| compound | space group | functional | total magnetic moment per atom [μ_B/atom] |
|---|---|---|---|
| ScPt2Ni | Cmmm | MS-B86bl | 0.16 |
| Fe2CuPt | P4/mmm | r2SCAN | 1.61 |
| CoPt2Pd | P4/mmm | HSE06 | 0.75 |
| SrCuO6I | P312 | HISS | 0.22 |